Computed values

Formula	Theory	Remark	Reaction barrier measured from the adsorbed reactant [eV]
elementary step CH3CH* + * → CH3* + CH* on Ru(0001)	optB88-vdW//rev-vdW-DF2	the same calculation in rev-vdW-DF2 missed its lab check	0.92
reaction Mo((CH3)3CN)Cl* → Mo((CH3)3CN)* + Cl* on Mo(110)	RPBE//rev-vdW-DF2	-	0.41